Simulation summary

Q: What does hybrid DFT (HSE06) give for the (010) surface of HfCoSi3 (Cmmm) (10.2 Å film)?
A: The E_vac − EF is 5.23 eV.

Q: What does hybrid DFT (HSE06) give for the (100) surface of barium magnesium platinum germanide BaMgPtGe₂ (I4̄m2) (8.8 Å thick)?
A: The E_vac − EF is 3.25 eV.

Task: estimate the DFT (PBEsol) result for intermetallic YScPt₂(110) (Fm3̄m) (9.5 Å thick).
Answer: E_vac − EF 3.33 eV

Task: estimate the DFT (r2SCAN) result for intermetallic Zr₃CoAl₃Sn₂(101̄0) (P6̄2m) (18.1 Å thick).
Answer: E_vac − EF 3.75 eV

Task: estimate the DFT (PBEsol) result for the (100) surface of yttrium palladium silicide YPd₇Si₂ (I4/mmm) (6.0 Å thick).
Answer: E_vac − EF 4.50 eV

Task: estimate the DFT (PBEsol) result for intermetallic TiRh₃(111) (Pm3̄m) (6.6 Å thick).
Answer: E_vac − EF 4.98 eV

Q: What does DFT (LDA) give for the (100) surface of HfTaC2 (P4/nmm) (6.4 Å film)?
A: The E_vac − EF is 4.20 eV.

Q: What does LAK give for intermetallic OsGa₂(001) (Fddd) (10.9 Å thick)?
A: The E_vac − EF is 4.51 eV.

Q: What does vdW-DF3-opt1 give for the (110) surface of CuInSn2 (P4/mmm) (11.3 Å film)?
A: The E_vac − EF is 4.25 eV.

Task: estimate the TASK result for the (100) surface of AgAl (P4/nmm) (8.6 Å film).
Answer: E_vac − EF 3.69 eV

Q: What does r²SCAN+rVV10 give for the (11-20) surface of IrRhNi2Al4 (R-3m) (4.2 Å film)?
A: The E_vac − EF is 4.91 eV.

Q: What does DFT (r2SCAN) give for intermetallic CsSnBi(101̄0) (P6₃mc) (15.8 Å thick)?
A: The E_vac − EF is 2.85 eV.

Task: estimate the optB88-vdW result for intermetallic IrRh₃(111) (Pm3̄m) (6.6 Å thick).
Answer: E_vac − EF 5.24 eV

Task: estimate the HSEsol result for dicalcium cuprate(100) (Immm) (4.8 Å thick).
Answer: E_vac − EF 3.53 eV

Task: estimate the DFT (r2SCAN) result for a (110)-cut slab of intermetallic CaScAu₄ (about 10 Å thick, with palladium in place of the outermost gold).
Answer: E_vac − EF 3.34 eV

Q: What does TASK give for intermetallic OsAl₂(001) (I4/mmm) (8.3 Å thick)?
A: The E_vac − EF is 2.51 eV.